Simulation summary

Crystal & Symmetry & Case & expt. & Method & Remark & Result \\
\hline
RbNa2Cu3P2 & R-3m & neutral Na vacancy, 32-atom cell, from the pure elements & - & HSE06 & doubtful: it includes the strain energy of another functional's geometry & defect formation energy 2.01 eV \\
Bi2Ni & Pa-3, No. 205 & (110) face, 9.2-Å-thick slab & - & r2SCAN+rVV10 & - & work function 4.13 eV \\
alpha-nickel molybdate & - & Fe incorporated on the Ni sublattice (site 2 of 2), substituted fraction x = 1/4 & - & vdW-DF-cx+U & - & net spin moment of the cell 10 μB; largest spin moment on one atom 3.722 μB \\
CuGa4Ir3Sr2 & P-4m2, No. 115 & Ca incorporated on the Sr sublattice, with 10% calcium & - & r2SCAN+SOC & - & density of states within about 0.4 eV of the Fermi level 0.439 states/eV per atom \\
Cu4NiZr & F-43m, No. 216 & vanadium incorporated on the Zr sublattice, with 25% vanadium & - & r2SCAN+rVV10 & - & density of states within about 0.4 eV of the Fermi level 0.517 states/eV per atom \\
chalcopyrite silver indium sulfide & I-42d, No. 122 & Zr incorporated on the In sublattice, with 25% zirconium & undoped AgInS2 (chalcopyrite, I-42d): band gap = 1.9 eV & SCAN & doubtful: the moment doesn't fit the electron count, so bands are partly filled on this k-mesh & computed widest gap near the Fermi level 1.118 eV; computed gap between filled and empty levels 0.000 eV \\
CoMo2Ni & I4/mmm, No. 139 & neutral Mo on the Co site, 32-atom host supercell, chemical potentials taken from the elemental phases & - & r2SCAN+rVV10 & doubtful: it includes the strain energy of another functional's geometry & defect formation energy 0.60 eV \\
CrCo5Al4 & P4/mmm & - & - & r²SCAN & - & net moment 0.37 μB per atom \\
alpha-GeSe & Pnma & Mn substituting for Ge, 1 in 16 & - & LDA & doubtful: it includes the strain energy of another functional's geometry & substitution energy 0.92 eV \\
TaRhCuGa & F-43m & (110) surface, 10.8 Å film & - & HSE06 & - & computed band gap 0.00 eV \\
CoNi2InSb & P-6m2 & neutral Ni-on-Sb antisite, 30-atom cell & - & r²SCAN & - & spin polarisation near the Fermi level -30.64 %; net spin moment of the cell 8.774 μB; largest spin moment on one atom 1.462 μB \\
Au4BiK8P2Sb & Imm2, No. 44 & - & - & r²SCAN & - & energy of mixing from K4Au2PBi and K4Au2PSb in the Amm2 structure 0.132 meV/atom \\
ordered Hf0.5Zr0.5Zn2 & F-43m, No. 216 & Ga incorporated on the Zn sublattice, substituted fraction x = 1/16 & - & PBEsol & - & density of states within about 0.4 eV of the Fermi level 0.915 states/eV per atom \\
BiCCaLa2 & P4/mmm, No. 123 & neutral Bi vacancy, 30-atom host supercell, chemical potentials taken from the elemental phases & - & SOGGA & doubtful: it includes the strain energy of another functional's geometry & defect formation energy 4.22 eV \\
AuCuSn2 & R-3, No. 148 & - & - & PET-MAD-S 1.6 (machine-learned potential) & without LO-TO splitting & top optical phonon 209 cm⁻¹ \\
Mg2SiSe4 & Fd-3m & - & - & PBEsol+D3 & doubtful: it includes the strain energy of another functional's geometry & energy of formation -0.84 eV per atom \\
AlCoCu & P2_1/m, No. 11 & neutral Cu on the Co site, 24-atom supercell & - & r²SCAN & - & mean outward shift of the defect site's first shell of neighbours 0.006 Å; largest shift of a host atom 0.066 Å \\
SrMgAgSn2 & I-4m2 & (100) surface, 11.5 Å film & - & HSE06 & - & computed band gap 0.00 eV \\
AgLi2NaRb4Te4 & I-42m, No. 121 & - & - & HSE06 & - & mean electron mass 0.22 electron masses \\
Al4In2N3P3 & P1, No. 1 & Cd incorporated on the In sublattice (site 1 of 2), substituted fraction x = 1/4 & - & r2SCAN+SOC & - & density of states within about 0.4 eV of the Fermi level 0.122 states/eV per atom \\
CsCrVCl6 & P312 & (11-20) surface, 12.4 Å film & - & PBEsol & - & net moment 0.67 μB per atom \\
Ba2BiO2ScTe3 & Cm, No. 8 & - & - & SevenNet-0 (machine-learned potential) & - & volume 29.3 Å³ per atom \\
In5AsSb4 & R-3m & (11-20) surface, 6.3 Å film & - & HSE06 & doubtful & density of states within about 0.2 eV of the Fermi level 0.330 states/eV per atom \\
Al4Ni2RhRu & P4/mmm, No. 123 & - & - & HSE06 & - & density of states within about 0.4 eV of the Fermi level 0.314 states/eV per atom \\